- SrSnP (P4/nmm), (100) surface, 10.8 Å film: DFT (LDA) work function 3.38 eV
- monoclinic ordered Sn₀.₅Ge₀.₅Se₂ (P2/m), 2D form, 2 layers: rev-vdW-DF2 work function 5.88 eV
- (112̄0) hexagonal CMoNTa surface (P6̄m2), 4.4 Å film: DFT-r2SCAN work function 4.02 eV
- ferrite (Fe), (001) face, 11.3 Å film: DFT-r2SCAN work function 3.76 eV; vs experiment: work function 4.68 eV (bcc, single crystal, (001) face)
- (100) monoclinic AsCrP surface (C2/m), 10.9 Å film: DFT-r2SCAN work function 4.70 eV
- MnP-type NiSi (Pnma), (001) surface, 11.0 Å film: RPBE work function 4.14 eV; vs experiment: NiSi (Pnma): work function 4.84 eV (approximate value)
- (110) cubic MnZn surface (Pm3̄m), 4.2 Å film: DFT (LDA) (remark: not the ground state) work function 4.03 eV
- (110) tetragonal Ag₂Sc surface (I4/mmm), 5.0 Å film: DFT-r2SCAN work function 3.81 eV